First-principles data

With DFT (PBEsol), we obtain for the band of the rock of CH3 bonded to C (mixed with the wag of CH2 bonded to C and Zn; C-C stretch of CH3 bonded to C; the lower in wavenumber of 2 such; one mode per cell) at the reacting site after the step O-SiMe3* + ZnEt2 → O-ZnEt* + SiMe3Et (earlier: SiMe3(NMe2) binds at O-H and loses NMe2 as HNMe2) on α-cristobalite SiO2(101) with 4.9 single silanols per nm² (1.6 nm² cell) (remark: such values missed their lab check in r2SCAN+rVV10; the product may have lower forms) a harmonic wavenumber of 941 cm-1.